First-principles data

When a sheet of In6Te2Se3S (space group Cm) (2 layers) is calculated with r2SCAN+D3(BJ), the theoretical E<sub>g</sub> is 1.4 eV.